Computed values

Q: What does LAK on r2SCAN geometries give for the metal atom (of those within 4 Å) whose 1s level changes most at an O vacancy (charge +2) in a-In–Ga–Zn–O with cation ratio In:Ga:Zn = 2:1:2 (remark: such values missed their lab check; a learned potential made the glass; some sites include a lasting rearrangement of the glass)?
A: The zinc-67 quadrupolar coupling magnitude C_Q averaged across 12 sites where the atom is zinc is 29.6 MHz, the minimum magnitude of the ⁶⁷Zn quadrupolar coupling constant C_Q over 12 sites where that atom is Zn is 17.9 MHz, the unsigned ⁶⁷Zn QCC (C_Q), max. over 12 Zn sites is 52.8 MHz, the 1σ dispersion in the magnitude of C_Q (e²qQ/h) for ⁶⁷Zn over 12 zinc sites is 13.6 MHz, the average absolute quadrupolar coupling constant C_Q of Zn-67, 3 sites bonded to 3 O is 51.4 MHz and the average absolute quadrupolar coupling constant C_Q of Zn-67, 9 sites bonded to 4 O is 22.4 MHz.

Task: estimate the LAK on r2SCAN geometries result for an O atom (bonded to 3 In and 1 Zn; 2.89 Å from the defect) at an O vacancy with one H 2.7 Å away (charge -1; as H on metal; the missing O was bonded to 1 Ga and 2 Zn; the metals nearest to the vacant site are Ga at 1.4 Å, Zn at 1.8 Å, Ga at 2.9 Å, Zn at 3.4 Å and Ga at 3.7 Å) in amorphous InGaZnO4 of low density (5.53 g/cm³) (remark: such values missed their lab check; a learned potential made the glass; metals trap two of the electrons, and in HSE06 such forms are almost never as stable as charge +1).
Answer: ¹⁷O quadrupole coupling C_Q (eQV_zz/h) -2.29 MHz

Q: What does r2SCAN molecular dynamics give for the recoil ejection of AlCl from the surface of initially clean α-Al2O3(0001) after substitution of O by 2 Cl (2.9 nm⁻²) (kick along the outward normal to the group fragment of 1 Al and 1 Cl as a whole, which has 2 Al-O and 2 Al-Cl bonds to the surface and whose Al lies 1.64 Å below the highest atom, 1.37 nm² cell at 0 K, one trajectory after a recoil of 9.496 eV) (remark: may be off, as the trajectory didn't conserve energy well)?
A: The angle of departure from the surface normal as the recoiling AlCl3 comes clear is 49 deg, the parallel kinetic energy E_∥ of AlCl3 on clearing the surface is 0.63 eV, the internal kinetic energy of AlCl3 at the moment of escape is 2.34 eV, the substrate kinetic energy as AlCl3 escapes from the surface is 0.84 eV and the largest slab-atom displacement at the moment the ejected AlCl3 comes clear is 0.35 angstrom.

Q: What does r2SCAN+rVV10 on rev-vdW-DF2 geometries give for an ordered monolayer of the carboxylic acid C12H22O2 (R-COOH → RCOO* + H*, R = undec-10-enyl, H* on a surface anion) on bare monoclinic HfO2(001) (2.53 molecules per nm², 2 per cell) (remark: this kind of calculation missed its lab check; such changes were mostly too negative; the surface may rebuild to a lower form; includes a rearrangement of the surface)?
A: The coating-induced work function change Δφ from the vacuum level shift under flat-band conditions is -1.49 eV.

Q: What does r²SCAN give for the Zn–vacancy complex (Zn_Ga–V_P) in GaP (charge 0, atom: Ga with 3 P at 2.39 to 2.47 Å and 1 Ga at 3.07 Å, 2.0 Å from the defect) (remark: the vacancy's electrons may be shared out unevenly)?
A: The ground-state Bader charge of Ga is 0.52 e and the Δq_Bader(Ga) relative to the pristine bulk is -0.28 e.

Task: estimate the GGA-PBEsol result for a 5-atom Fe cluster on α-cristobalite SiO2(101) with 2.4 OSiMe3 and 2.4 OH per nm² (lowest form found, unreacted with the surface) (remark: the same calculation in r2SCAN+rVV10 missed its lab check; may include a change of the surface itself; an atom lies within the surface; rests on an intact structure that is metastable against reacting with the surface).
Answer: E_form per atom (vs. bulk metal) 2.55 eV, E_b/n relative to isolated gas-phase atoms (positive = bound) 3.10 eV and fragmentation energy, N → 3 + 2 atoms, both fragments adsorbed 3.95 eV

Task: estimate the PBEsol on r2SCAN geometries result for vacancy-assisted Li migration in hexagonal TaB2 (P6/mmm) (substituting for Ta, as a complex with a vacant Ta site) (remark: not checked against measurements; activation energies built on it missed their lab check).
Answer: E_m in the (001) plane 6.35 eV, upper bound on the barrier to 3D long-range migration, E_m 8.96 eV and highest saddle-point energy for solute jumps, relative to the most stable solute–vacancy pair 2.10 eV

Q: What does harmonic transition-state theory on optB88-vdW//rev-vdW-DF2 give for SiHI3(ads) → SiHI2(ads) + I(ads) on tetragonal MoSi2(110) (Mo/Si termination) (remark: the same calculation in rev-vdW-DF2 missed its lab check on barriers; it probably has a faster way to split; further bonds break past the saddle)?
A: The decadic logarithm of the forward rate coefficient in s⁻¹ at 200 °C is 9.3, the decadic logarithm of the forward rate coefficient in s⁻¹ at 300 °C is 9.9, the decadic logarithm of the forward rate coefficient in s⁻¹ at 400 °C is 10.3, the log10 of the reverse reaction rate per site in s⁻¹ at unit coverages and 300 °C is 4.4 and the log10 of the reactive sticking coefficient at 300 °C is 0.0.

Task: estimate the r²SCAN result for hexagonal SiC (P6_3mc) (wurtzite-type, sheared along [2-1-10] on (0001) with the remaining stresses relaxed to zero).
Answer: strain energy at 21% shear strain 220.4 meV/atom, strain energy at 24.5% shear strain 292.6 meV/atom, strain energy at 28% shear strain 371.0 meV/atom, strain energy at 31.5% shear strain 453.8 meV/atom, strain energy at 35% shear strain 537.8 meV/atom and strain energy at 38.5% shear strain 619.6 meV/atom

Q: What does r2SCAN-D4/SMD//B3LYP-D4 give for the aqueous cleavage of the Si-O bond of Si(OH)F2-OSiH3 (a cluster model of SiO2) by acid hydrolysis with H3O⁺ (2 further explicit waters, etchant at 1 mol/L, associative path) (remark: this method missed its lab check; the change with temperature is unreliable; probably too high, as the hydronium must stay beside the bond)?
A: The log10 of the pseudo-first-order Eyring rate constant per bond in s⁻¹ at 80 °C and 1 mol/L etchant is 0.9 and the log10 of the pseudo-first-order Eyring rate constant per bond in s⁻¹ at 160 °C and 1 mol/L etchant is 1.4.

Task: estimate the HISS result for a Ge dangling bond (backed by three Ge) near the interface of SiO2 on Ge(001) (0.7 Å into the Ge from interface 1, total charge 0, reaction: Ge• + HCl → Ge-Cl + H) (remark: one path at one site in one model; the released atom ends up bonded, not free; an end point may not be fully relaxed; the reactants have a lower arrangement; not checked against measurements).
Answer: energy difference between final and initial states, E_f − E_i -0.11 eV

Task: estimate the r²SCAN result for the Al–vacancy complex (Al_Sc–V_Sc) in cubic Sc2O3 (Ia-3) (charge 0, C1 symmetry, atom: the defect's Al, with 5 O as neighbours).
Answer: single-atom spring constant k_max along the stiffest direction with all other atoms clamped 22.6 eV/Å², middle eigenvalue of the on-site force-constant matrix with all other atoms held fixed 20.0 eV/Å² and on-site force constant along the softest direction (all other atoms fixed) 12.2 eV/Å²